First-principles data

Compound; Symmetry; Case; Method; Remark; Highest optical phonon frequency at Γ [cm^-1]; experiment
CsIO3; Pmn2_1, No. 31; -; PET-OMat-S (machine-learned potential); without LO-TO splitting; 762; -
Ni2AuAg3; P4/mmm; -; PBEsol; without LO-TO splitting; 233; -
L10 VIr; P4/mmm; -0.5% biaxial strain in the (100) plane; HSE06; without LO-TO splitting; 263; -
YPd2Al; P63/mmc; -; HSE06; without LO-TO splitting; 281; -
hexagonal diamond Sn; P6_3/mmc, No. 194; -1% biaxial strain in the (0001) plane; r2SCAN; without LO-TO splitting; 196; Sn (β-Sn, I41/amd): highest zone-centre phonon = 126.6 cm⁻¹ (Γ5 mode, zero-pressure value of fit to pressure data, Raman spectroscopy)
AsGa4PSb2; I-4, No. 82; -; B3LYP; without LO-TO splitting; 322; -
C; Fd-3m, No. 227; +2.25% shear strain between [001] and [110]; HSE06; without LO-TO splitting; 1401; unstrained C (diamond, Fd-3m): highest zone-centre phonon = 1332.3 cm⁻¹ (Raman)
TiFeMo; Imma; -; HSE06; without LO-TO splitting; 381; -